Simulation summary

[r2SCAN meta-GGA] BaCu3O4 (Cmmm): volumetric mass density = 5.45 g/cm³, energy relative to the most stable decomposition products = 11 meV per atom, cohesion energy = 4.44 eV/atom
[r2SCAN meta-GGA] franklinite (ZnFe2O4): volumetric mass density = 5.36 g/cm³, energy relative to the most stable decomposition products = 30 meV per atom, cohesion energy = 4.81 eV/atom; vs experiment: density 5.33 g/cm³ (spinel, X-ray density)
[r2SCAN+rVV10] NbNi2Se3 (P21/m): volumetric mass density = 6.45 g/cm³, energy relative to the most stable decomposition products = 19 meV per atom, cohesion energy = 4.74 eV/atom, density of states at the Fermi level = 0.59 per eV per atom
[r2SCAN+rVV10] MgB2C2 (Pnnm): volumetric mass density = 2.54 g/cm³, energy relative to the most stable decomposition products = -113 meV per atom, cohesion energy = 6.19 eV/atom
[r2SCAN meta-GGA] Li4Pd3Ga (Immm): volumetric mass density = 6.25 g/cm³, energy relative to the most stable decomposition products = 36 meV per atom, cohesion energy = 3.15 eV/atom, density of states at the Fermi level = 0.27 per eV per atom
[r2SCAN+rVV10] PbFCl-type LaSF: volumetric mass density = 5.57 g/cm³, energy relative to the most stable decomposition products = -49 meV per atom, cohesion energy = 6.23 eV/atom; vs experiment: density 5.581 g/cm³ (tetragonal PbFCl type, X-ray density)
[r2SCAN meta-GGA] Fe11Si5 (Pm-3m): volumetric mass density = 7.39 g/cm³, energy relative to the most stable decomposition products = 64 meV per atom, cohesion energy = 4.83 eV/atom, density of states at the Fermi level = 0.53 per eV per atom
[r2SCAN+rVV10] CdZn2S3 (Cc): volumetric mass density = 4.46 g/cm³, energy relative to the most stable decomposition products = 9 meV per atom, cohesion energy = 3.22 eV/atom
[r2SCAN meta-GGA] CaHg3Sn (I4mm): volumetric mass density = 9.46 g/cm³, energy relative to the most stable decomposition products = 126 meV per atom, cohesion energy = 1.58 eV/atom, density of states at the Fermi level = 0.38 per eV per atom
[r2SCAN+U] Mn2Cr3O12 (P21/c): volumetric mass density = 3.22 g/cm³, energy relative to the most stable decomposition products = 35 meV per atom
[r2SCAN+rVV10] RbCOF3 (P21/c): volumetric mass density = 3.18 g/cm³, energy relative to the most stable decomposition products = -16 meV per atom, cohesion energy = 4.52 eV/atom
[r2SCAN+rVV10] Zn2InPN4 (Pc): volumetric mass density = 6.01 g/cm³, energy relative to the most stable decomposition products = 12 meV per atom, cohesion energy = 4.08 eV/atom
[r2SCAN+rVV10] Cs2NaYBr6 (I4/m): volumetric mass density = 4.04 g/cm³, cohesion energy = 3.70 eV/atom; vs experiment: Cs2NaYBr6 (Fm-3m): density 3.9 g/cm³ (Ce-doped)
[r2SCAN+rVV10] Cd4BeTe5 (R3m): volumetric mass density = 5.66 g/cm³, energy relative to the most stable decomposition products = 57 meV per atom, cohesion energy = 2.62 eV/atom
[r2SCAN meta-GGA] Y3As2Te (P-3m1): volumetric mass density = 5.75 g/cm³, energy relative to the most stable decomposition products = 1 meV per atom, cohesion energy = 5.19 eV/atom, density of states at the Fermi level = 0.23 per eV per atom
[r2SCAN meta-GGA] RbTaO3 (Pm-3m): volumetric mass density = 7.96 g/cm³, energy relative to the most stable decomposition products = 24 meV per atom, cohesion energy = 6.28 eV/atom